cobalt phosphosulfide (Pmn2<sub>1</sub>) (uniaxial [100] strain of +2%) was studied in HSE06, where its lowest ω<sub>opt</sub>(Γ) (< 0 if imaginary) equals 203.2 cm^-1.
Hf<sub>2</sub>ZrRh (P4/mmm) (ε = +1.6% along [110], all other strain components zero) was studied in GGA-PBEsol, where its lowest ω<sub>opt</sub>(Γ) (< 0 if imaginary) equals 78.01 cm^-1.
Fe<sub>5</sub>Ir (C2/m) was studied in MACE-MPA-0 (machine-learned potential), where its lowest ω<sub>opt</sub>(Γ) (< 0 if imaginary) equals 125.1 cm^-1.
Within GGA-PBEsol, InGa4P2Bi3 (R3m) is found to have a lowest ω<sub>opt</sub>(Γ) (< 0 if imaginary) of 23.70 cm^-1.
Within HSE06, ordered In<sub>0.2</sub>Ga<sub>0.6</sub>Al<sub>0.2</sub>As<sub>0.4</sub>Sb<sub>0.6</sub> (Cm) (under an applied pressure of 1.5 GPa) is found to have a lowest ω<sub>opt</sub>(Γ) (< 0 if imaginary) of 42.46 cm^-1.
Within GGA-PBEsol, CsGeSb (P3m1) is found to have a lowest ω<sub>opt</sub>(Γ) (< 0 if imaginary) of 61.03 cm^-1.
Within r2SCAN+D3(BJ)-ATM, lithium iridium selenide (LiIrSe2) (#164) (lattice parameters set to LiIrS2 values) is found to have a lowest ω<sub>opt</sub>(Γ) (< 0 if imaginary) of 184.9 cm^-1.
Within r²SCAN, ZnPbSn<sub>2</sub>Te<sub>4</sub> (P2/m) is found to have a lowest ω<sub>opt</sub>(Γ) (< 0 if imaginary) of -69.20 cm^-1.
TiRuFeGe (F-43m) (+1.5% uniaxial strain along [001]) was studied in GGA-PBEsol, where its lowest ω<sub>opt</sub>(Γ) (< 0 if imaginary) equals 218.0 cm^-1.
ZrPd<sub>2</sub> (I4/mmm) was studied in WC, where its lowest ω<sub>opt</sub>(Γ) (< 0 if imaginary) equals 129.0 cm^-1.
CaLiYIn (F-43m) was studied in r²SCAN, where its lowest ω<sub>opt</sub>(Γ) (< 0 if imaginary) equals 113.0 cm^-1.
strontium hafnate (R-3c) was studied in GGA-PBEsol, where its lowest ω<sub>opt</sub>(Γ) (< 0 if imaginary) equals -41.25 cm^-1, its average ε<sub>∞</sub> equals 4.473, its orientationally averaged refractive index in the long-wavelength limit equals 2.115 and its n<sub>e</sub> − n<sub>o</sub> equals -0.031.
Within PET-OMat-S (machine-learned potential), Cu<sub>2</sub>HgZrSe<sub>2</sub>Te<sub>2</sub> (Fmm2) is found to have a lowest ω<sub>opt</sub>(Γ) (< 0 if imaginary) of 28.98 cm^-1.
strontium orthostannate (Cmce) was studied in rigid-ion Morse (force field) (remark: doubtful), where its lowest ω<sub>opt</sub>(Γ) (< 0 if imaginary) equals -71.97 cm^-1.
Ti<sub>5</sub>MoCo<sub>4</sub> (P4/mmm) was studied in GGA-PBEsol, where its lowest ω<sub>opt</sub>(Γ) (< 0 if imaginary) equals 60.01 cm^-1.
ZnS (R3m) (+4.5% biaxial strain in the (0001) plane) was studied in PET-OMAD-S (machine-learned potential), where its lowest ω<sub>opt</sub>(Γ) (< 0 if imaginary) equals 56.58 cm^-1.